PBEsol ΔSCF on r2SCAN+rVV10 geometries predicts that a C atom (bonded to 2 H, C and S) of intact adsorbed EtSH on bare wurtzite ZnO(10-10) (coverage 0.75 per nm²) (remark: its lab check passed, but had no case like this; at best metastable, as a reacted form is lower) has a core-level C 1s binding energy (from the vacuum level of the adsorbate-free surface, calibrated to one measured line) of 291.18 eV. r2SCAN ΔSCF on r2SCAN+rVV10 geometries predicts that a C atom (bonded to 2 H, C and S) of intact adsorbed EtSH on 4H-SiC slab with a bare (11$\bar{2}$0) face (coverage 0.93 per nm²) (remark: its lab check passed, but had no case like this; at best metastable, as a reacted form is lower; less sure, as electrons probably drifted into a level that the hole pulls down) has a core-level C 1s binding energy (from the vacuum level of the adsorbate-free surface, calibrated to one measured line) of 291.21 eV, a core-level C 1s binding-energy shift (relative to the substrate's own line) of 3.41 eV and a final-state (screening) part of the C 1s shift (relative to the substrate's own line) of 1.13 eV. r2SCAN ΔSCF on r2SCAN+rVV10 geometries predicts that a C atom (in C5HF6O2; bonded to 3 F and C; one of 2 alike) of reacted hexafluoroacetylacetone (enol) (split into C5HF6O2 (on Y) and H (on O)) on clean bixbyite Y$_{2}$O$_{3}$(111) surface (coverage 0.52 per nm²) (remark: its lab check passed, but had no case like this; other products may be lower; less sure, as electrons probably drifted into a level that the hole pulls down) has a core-level C 1s binding energy (from the vacuum level of the adsorbate-free surface, calibrated to one measured line) of 297.97 eV. PBEsol ΔSCF on r2SCAN+rVV10 geometries gives a C atom (in CH3Cl2Si; bonded to 3 H and Si) of reacted SiMeCl3 (split into CH3Cl2Si (on Ti) and Cl (on Ti)) on bare TiN(100) (coverage 0.86 per nm²) (remark: its lab check passed, but had no case like this; other products may be lower; the hole is probably overscreened in this small cell; a charge-transfer final state, so the main line may lie higher) a core-level C 1s binding energy (from the Fermi level, calibrated to one measured line) of 284.52 eV. RPBE ΔSCF on r2SCAN+rVV10 geometries gives a C atom (in C5H5; bonded to H and 2 C, and to Ti of the surface; one of 5 alike) of reacted TiCp(NMe2)3 (split into C6H18N3Ti (on Si and Ti) and C5H5 (on Ti)) on clean (001) face of TiSi$_{2}$ in the C54 structure (coverage 0.64 per nm²) (remark: its lab check passed, but had no case like this; the thin slab distorts; the surface is metastable, as it has a lower form; other products may be lower) a core-level C 1s binding energy (from the Fermi level, calibrated to one measured line) of 284.43 eV. RPBE ΔSCF on r2SCAN+rVV10 geometries predicts that a C atom (bonded to H and 2 C, and to 2 Ta of the surface; C-C 1.50 Å, C-surface Ta 2.37 to 2.45 Å) of intact adsorbed pyridine on pristine tantalum (110) substrate (coverage 0.81 per nm²) (remark: its lab check passed, but had no case like this) has a core-level C 1s binding energy (from the Fermi level, calibrated to one measured line) of 284.21 eV. HSE06 ΔSCF on r2SCAN+rVV10 geometries predicts that a C atom (in C2H5Zn; bonded to 3 H and C) of the adsorbed product of the step Ge-H* + ZnEt2 → Ge-ZnEt* + C2H6 on germanium (100) surface in the 2×1 reconstruction with one hydrogen atom bonded to each dimer atom (coverage 0.78 per nm²) (remark: its lab check passed, but had no case like this; the product may have lower forms) has a core-level C 1s binding energy (from the vacuum level of the adsorbate-free surface, calibrated to one measured line) of 289.24 eV. RPBE ΔSCF on r2SCAN+rVV10 geometries predicts that a C atom (bonded to 3 H and N; one of 6 alike) of intact adsorbed Al(NMe2)3 on H/Ru(0001) (1 ML, fcc hollow) (coverage 0.99 per nm²) (remark: its lab check passed, but had no case like this; a bond of the surface opens) has a core-level C 1s binding energy (from the Fermi level, calibrated to one measured line) of 284.95 eV. HSE06 ΔSCF on r2SCAN+rVV10 geometries gives a C atom (in C10H30N5Ta; bonded to 3 H and N; one of 10 alike) of reacted Ta(NMe2)5 (split into C8H24N4Ta (on Hf and O) and C2H6N (on Hf)) on clean monoclinic HfO$_{2}$(001) surface (coverage 0.95 per nm²) (remark: its lab check passed, but had no case like this; the surface is metastable, as it has a lower form; includes a rearrangement of the slab; other products may be lower) a core-level C 1s binding energy (from the vacuum level of the adsorbate-free surface, calibrated to one measured line) of 290.60 eV. PBEsol ΔSCF on r2SCAN+rVV10 geometries gives a C atom (in C2H4O; bonded to H, O and C, and to C of the surface) of reacted MeCHO (turned into C3H7O (with CH3 from the slab, on Si)) on OSiMe3- and OH-terminated amorphous SiO$_{2}$ (2.1 and 2.1 per nm², respectively) (coverage 0.69 per nm²) (remark: its lab check passed, but had no case like this; one small patch, and a learned potential made the glass; the surface is metastable, as it has a lower form; other products may be lower) a core-level C 1s binding energy (from the vacuum level of the adsorbate-free surface, calibrated to one measured line) of 291.30 eV. r2SCAN ΔSCF on r2SCAN+rVV10 geometries gives a C atom (bonded to O, and to N and Ga of the surface) of intact adsorbed CO on bare GaN(10-10) (coverage 1.01 per nm²) (remark: its lab check passed, but had no case like this) a core-level C 1s binding energy (from the vacuum level of the adsorbate-free surface, calibrated to one measured line) of 291.51 eV. r2SCAN ΔSCF on r2SCAN+rVV10 geometries gives a C atom (bonded to 3 H and N) of intact adsorbed HNEtMe on bare, unpassivated (0001) surface of the α polymorph of Al$_{2}$O$_{3}$ (coverage 0.73 per nm²) a core-level C 1s binding energy (from the vacuum level of the adsorbate-free surface, calibrated to one measured line) of 291.52 eV. RPBE ΔSCF on r2SCAN+rVV10 geometries gives a C atom (in C5H16NSi2; bonded to 3 H and Si; one of 5 alike) of reacted SiMe3(NHSiMe3) (split into C5H16NSi2 (on Co) and CH3 (on Co)) on pristine cobalt (0001) substrate (coverage 0.68 per nm²) (remark: its lab check passed, but had no case like this; other products may be lower) a core-level C 1s binding energy (from the Fermi level, calibrated to one measured line) of 283.77 eV. HSE06 ΔSCF on r2SCAN+rVV10 geometries predicts that a C atom (bonded to 3 H and O) of intact adsorbed MeOH on β-Ga$_{2}$O$_{3}$ (010) surface without adsorbates (coverage 0.73 per nm²) (remark: its lab check passed, but had no case like this; the surface is metastable, as it has a lower form) has a core-level C 1s binding energy (from the vacuum level of the adsorbate-free surface, calibrated to one measured line) of 292.68 eV. r2SCAN ΔSCF on r2SCAN+rVV10 geometries gives a C atom (bonded to 3 H and C) of intact adsorbed BuOH on hydroxyl-covered monoclinic ZrO$_{2}$($\bar{1}$11) with a bridging OH density of 4.5 × 10¹⁴ cm⁻² (coverage 0.75 per nm²) (remark: its lab check passed, but had no case like this; a bond of the surface opens) a core-level C 1s binding energy (from the vacuum level of the adsorbate-free surface, calibrated to one measured line) of 289.77 eV. PBEsol ΔSCF on r2SCAN+rVV10 geometries predicts that a C atom (in C3H9Si; bonded to 3 H and Si, and to Cu of the surface) of reacted SiMe3Cl (split into C3H9Si (on Cu and O) and Cl (on Cu)) on clean Cu$_{2}$O(111) (coverage 0.81 per nm²) (remark: its lab check passed, but had no case like this; another termination may be more stable; the surface is metastable, as it has a lower form; includes a rearrangement of the slab; other products may be lower) has a core-level C 1s binding energy (from the vacuum level of the adsorbate-free surface, calibrated to one measured line) of 289.68 eV. r2SCAN ΔSCF gives an added C atom (bonded to 6 Ti at 2.05 to 2.10 Å; 1.1 Å into the electrode from the electrode's outer plane that the polarization points towards) at C on N's site (1.1 Å into the electrode from the electrode's outer plane that the polarization points towards) in a stack of TiN(111)/o-Hf$_{0.5}$Zr$_{0.5}$O$_{2}$/TiN(111) heterostructure with extra O at an areal density of 5.6 nm⁻² (remark: atoms' shifts narrowly missed their lab check; one small model of the interface; the oxide has a head-to-head domain wall) a core-level C 1s binding energy (from the Fermi level, calibrated to one measured line) of 282.46 eV. r2SCAN ΔSCF on r2SCAN+rVV10 geometries gives a C atom (bonded to H, O and 2 C; one of 4 alike) of intact adsorbed Hf(OiPr)4 on pristine molybdenum (110) substrate (coverage 0.65 per nm²) (remark: its lab check passed, but had no case like this) a core-level C 1s binding energy (from the Fermi level, calibrated to one measured line) of 286.39 eV. r2SCAN ΔSCF on r2SCAN+rVV10 geometries predicts that a C atom (bonded to 3 H and C) of intact adsorbed BuSH on NiSi(010) (clean surface, Pnma indexing, b = shortest axis) (coverage 0.89 per nm²) (remark: its lab check passed, but had no case like this; the thin slab distorts; the surface is metastable, as it has a lower form; at best metastable, as a reacted form is lower; the hole is probably overscreened in this small cell) has a core-level C 1s binding energy (from the Fermi level, calibrated to one measured line) of 284.75 eV. PBEsol ΔSCF on r2SCAN+rVV10 geometries gives a C atom (bonded to 3 H and Al, and to Al of the surface) of intact adsorbed AlMe2Cl on AlN(0001), with three F for every four top Al atoms (coverage 1.00 per nm²) (remark: its lab check passed, but had no case like this; the slab has an unscreened polarization field; the slab's own field lowers the top's lines by roughly 0.55 eV against the substrate's; at best metastable, as a reacted form is lower; a bond of the surface opens) a core-level C 1s binding energy (from the vacuum level of the adsorbate-free surface, calibrated to one measured line) of 290.31 eV. PBEsol ΔSCF on r2SCAN+rVV10 geometries gives a C atom (in C6H5CoO; bonded to H, 2 C and Co; one of 5 alike) of the adsorbed product of the step CoCp(CO)2 → Co(C5H5)(CO)* + CO* on pristine platinum (111) substrate (coverage 0.94 per nm²) (remark: its lab check passed, but had no case like this; not fully relaxed in its magnetic state; the product may have lower forms) a core-level C 1s binding energy (from the Fermi level, calibrated to one measured line) of 284.13 eV. r2SCAN ΔSCF on r2SCAN+rVV10 geometries predicts that a C atom (bonded to 3 H and Si; one of 3 alike) of intact adsorbed SiMe3Cl on pristine Si$_{0.5}$Ge$_{0.5}$(100) with buckled dimers in a p(2×2) arrangement (coverage 0.82 per nm²) (remark: its lab check passed, but had no case like this; one random arrangement of the alloy; at best metastable, as a reacted form is lower) has a core-level C 1s binding energy (from the vacuum level of the adsorbate-free surface, calibrated to one measured line) of 289.72 eV. HSE06 ΔSCF on r2SCAN+rVV10 geometries gives a C atom (bonded to 3 H and B; one of 3 alike) of intact adsorbed BMe3 on Si(100)-(2×1), with one OH and one H on each dimer, and every OH on the same side of the row (coverage 0.85 per nm²) (remark: its lab check passed, but had no case like this; the surface is metastable, as it has a lower form) a core-level C 1s binding energy (from the vacuum level of the adsorbate-free surface, calibrated to one measured line) of 287.58 eV. PBEsol ΔSCF on HSE06 geometries gives an added C atom (bonded to 1 H at 1.12 Å and 3 Si at 1.92 to 1.95 Å; 4.1 Å into the Si from the interface) at C on Si's site with added H (charge -1; 3.8 Å into the Si from the interface) in a stack of SiO2 on Si(001) (remark: atoms' shifts narrowly missed their lab check; one small model of the interface) a core-level C 1s binding energy (from the valence band maximum of Si, calibrated to one measured line) of 283.01 eV.